Calculated properties

With DFT-r2SCAN, we obtain for Sn at a Σ = 13 (31-40)[0001] symmetric tilt GB in hexagonal close-packed Ru (solute on the Ru site 0.9 Å away from the interface plane, boundary area of 0.83 nm² per solute atom) (remark: this method missed its lab check) a segregation energy from a substitutional site in bulk Ru (negative if bound) of -0.87 eV.